Simulation summary

At the PBEsol ΔSCF on r2SCAN+rVV10 geometries level, a surface Ir atom (bonded to 9 Ir, and to C of the adsorbate; 0.1 Å above the adsorbate-free surface's top heavy atom) beside the adsorbed product of the step Cu(acac)2 → Cu(acac)* + acac* on bare Ir(111) (coverage 0.98 per nm²) (remark: its lab check passed, but had no case like this; the product may have lower forms) shows a core-level Ir 4f7/2 binding energy (from the Fermi level, calibrated to one measured line) of 60.57 eV and a core-level Ir 4f7/2 binding-energy shift (relative to the substrate's own line) of -0.24 eV.